Simulation summary

Crystal & Space group & System & Theory & Remark & Energy of formation [eV] \\
\hline
CdMg$_3$O$_7$Zn$_3$ & Cm & neutral zinc vacancy (VZn) (site 1 of 3), 28-atom simulation cell, with respect to the elemental phases & SevenNet-0 (machine-learned potential) & - & 5.60 \\
CaCoC2O6 & R-3 & neutral Ca-on-Co antisite, 40-atom cell, from the pure elements & hybrid DFT (HSE06) & doubtful: it includes the strain energy of another functional's geometry & -3.37 \\
Ga$_4$Ir$_3$RuY$_2$ & P-4m2 & neutral gallium vacancy (VGa) (site 2 of 3), 30-atom simulation cell, with respect to the elemental phases & DFT (r2SCAN) & - & 1.47 \\
HfMgPtZn & F-43m & neutral nitrogen at an interstitial site (N$_{i}$), 32-atom simulation cell, with respect to the elemental phases & r2SCAN+SOC & doubtful: it includes the strain energy of another functional's geometry & -0.60 \\
stannite Cu$_2$MgSe$_4$Sn & - & neutral tin vacancy (VSn), 32-atom simulation cell, with respect to the elemental phases & SOGGA & doubtful: it includes the strain energy of another functional's geometry & 3.50 \\
Hf$_2$MoN$_6$Zr$_3$ & P31m & neutral hafnium vacancy (VHf), 36-atom simulation cell, with respect to the elemental phases & DFT (PBEsol) & - & 4.98 \\
YPtPdIn & P63mc & neutral Pt vacancy, 32-atom cell, from the pure elements & PET-MAD-S 1.6 (machine-learned potential) & - & 2.03 \\
Ga$_2$GeO$_6$Zn & P-3m1 & neutral gallium-on-zinc antisite (GaZn), 40-atom simulation cell, with respect to the elemental phases & DFT (LDA) & doubtful: it includes the strain energy of another functional's geometry & -1.41 \\
NbSe$_2$Te$_2$Zr & P2/m & neutral tellurium vacancy (VTe), 24-atom simulation cell, with respect to the elemental phases & r2SCAN+D3(BJ) & - & 2.38 \\
cubic SrTiO3 & Pm-3m & neutral Li interstitial, 40-atom cell, from the pure elements & SevenNet-0+D3(BJ) (machine-learned potential) & doubtful: the cell's symmetry or starting geometry may have kept it from a lower structure & 0.66 \\
MoO$_8$W$_3$ & Cm & neutral oxygen vacancy (VO) (site 4 of 8), 36-atom simulation cell, with respect to the elemental phases & DFT (PBEsol) & - & 5.15 \\
SSeSn$_2$Te$_2$ & C2/m & neutral selenium-on-tin antisite (SeSn) (next to 2 S, 2 Se and 2 Te), 36-atom simulation cell, with respect to the elemental phases & SOGGA & doubtful: it includes the strain energy of another functional's geometry & 1.49 \\
NiSb$_4$SnTi$_{10}$ & C2 & neutral titanium vacancy (VTi) (6-fold site), 32-atom simulation cell, with respect to the elemental phases & hybrid DFT (HSE06) & doubtful: it includes the strain energy of another functional's geometry & 1.89 \\
Nb6WIr & Amm2 & neutral Nb vacancy (site 2 of 4), 32-atom cell, from the pure elements & r2SCAN+SOC & doubtful: it includes the strain energy of another functional's geometry & 2.43 \\
Pb$_6$Se$_5$Te & Pmmm & neutral lead vacancy (VPb) (site 4 of 4), 24-atom simulation cell, with respect to the elemental phases & MS1 & doubtful: it includes the strain energy of another functional's geometry & 2.12 \\
Mo$_{10}$Ta & C2/m & neutral molybdenum vacancy (VMo) (site 4 of 5), 33-atom simulation cell, Ta-rich chemical potentials & DFT (r2SCAN) & - & 3.49 \\